Computed values

We ran r2SCAN meta-GGA on thallium tin telluride (Tl2SnTe) [I-42d] and found that its formation energy per atom is 0.00 eV per atom.